Calculated properties

We ran r²SCAN+rVV10 on MnNb2Se6 (space group C2/m) and found that its calculated layer band gap is 0.00 eV.
We ran DFT-HSE06 on monoclinic Na2TcI8 (space group C2/m) and found that its calculated layer band gap is 1.93 eV.
We ran DFT-HSE06 on PbIn2Br2Cl2 (space group C2/m) and found that its calculated layer band gap is 3.24 eV.
When rhombohedral Cu2Te3 (space group R-3m) is calculated with r²SCAN+rVV10, the calculated layer band gap is 0.00 eV.
We ran DFT-HSE06 on trigonal Sn2As2Te5 (space group P-3m1) and found that its calculated layer band gap is 0.41 eV.
We ran DFT-HSE06 on trigonal GeAsTe3 (space group P-31m) and found that its calculated layer band gap is 1.30 eV.
When Na2Tl2OBr2 (space group I4/mmm) is calculated with DFT-HSE06, the calculated layer band gap is 3.38 eV.
When monoclinic FeRe2O8 (space group C2/m) is calculated with r²SCAN+U+rVV10, the calculated layer band gap is 1.81 eV, the calculated layer least direct gap within one spin is 2.09 eV and the calculated layer band gap with spin-orbit coupling is 1.79 eV.
When trigonal Ti3SBr7 (space group P3m1) is calculated with r²SCAN+U+rVV10, the calculated layer band gap is 1.32 eV.
When rhombohedral P2TeS6 (space group R3) is calculated with DFT-HSE06, the calculated layer band gap is 2.30 eV.
We ran DFT-HSE06 on hexagonal ZrSe2 (space group P-6m2) (layer: kind 2 of 3) and found that its calculated layer band gap is 1.52 eV.
When monoclinic Ti2TeS6 (space group C2/m) is calculated with DFT-HSE06, the calculated layer band gap is 0.94 eV.
When Co(AsF6)2 (space group P-1) is calculated with DFT-HSE06, the calculated layer band gap is 5.28 eV.
When monoclinic C2H8CaO6P2 (space group C2/c) is calculated with DFT-HSE06, the calculated layer band gap is 6.71 eV.
We ran DFT-HSE06 on rhombohedral SrMgAsI (space group R-3m) and found that its calculated layer band gap is 2.45 eV.
We ran DFT-HSE06 on orthorhombic SbOF3 (space group Immm) and found that its calculated layer band gap is 4.18 eV.
We ran r²SCAN+rVV10 on monoclinic InHCl4 (space group C2/c) (remark: The exfoliation energy lies outside the usual range, so it may be wrong) and found that its calculated layer band gap is 4.42 eV.
When triclinic In2Cr3F8 (space group P-1) is calculated with DFT-HSE06, the calculated layer band gap is 3.77 eV.
We ran r²SCAN+rVV10 on monoclinic Fe2NbS3 (space group P21/m) and found that its calculated layer band gap is 0.00 eV.
We ran DFT-HSE06 on rhombohedral Mn3GeCl8 (space group R-3m) and found that its calculated layer band gap is 4.34 eV.
When monoclinic BiTe2 (space group C2/m) is calculated with DFT-HSE06, the calculated layer band gap is 1.18 eV.
We ran DFT-HSE06 on orthorhombic AuAlS2 (space group Pccm) and found that its calculated layer band gap is 2.87 eV.
When monoclinic RaSb2F12 (space group C2) is calculated with DFT-HSE06, the calculated layer band gap is 7.68 eV.
When triclinic CH6CaN2O10Re2 (space group P-1) is calculated with DFT-HSE06, the calculated layer band gap is 5.31 eV.
When AsPO4 (space group Pnma) is calculated with DFT-HSE06, the calculated layer band gap is 6.25 eV.
When triclinic Pt2VS6 (space group P-1) is calculated with r²SCAN+rVV10, the calculated layer band gap is 0.18 eV, the calculated layer least direct gap within one spin is 0.26 eV and the calculated layer band gap with spin-orbit coupling is 0.18 eV.
We ran r²SCAN+rVV10 on orthorhombic ScSe2S (space group Cmcm) and found that its calculated layer band gap is 0.00 eV.
When monoclinic AuGe2Se2 (space group C2/m) is calculated with r²SCAN+rVV10, the calculated layer band gap is 0.00 eV.
When rhombohedral PtTi3S8 (space group R-3m) is calculated with DFT-HSE06, the calculated layer band gap is 0.95 eV.
We ran DFT-HSE06 on rhombohedral Bi2GeS4 (space group R-3m) and found that its calculated layer band gap is 1.44 eV.
We ran r²SCAN+rVV10 on tetragonal Sb2OS2 (space group P4/nmm) and found that its calculated layer band gap is 0.41 eV, its calculated layer least direct gap is 0.49 eV and its calculated layer band gap with spin-orbit coupling is 0.35 eV.
When GeBi2Po4 (space group R-3m) is calculated with DFT-HSE06, the calculated layer band gap is 0.77 eV.